Computed values

Within DFT (LDA), W4MoS6Te4 (space group Cm) is found to have a hole mass (harmonic mean over directions) of 1.019 m_e.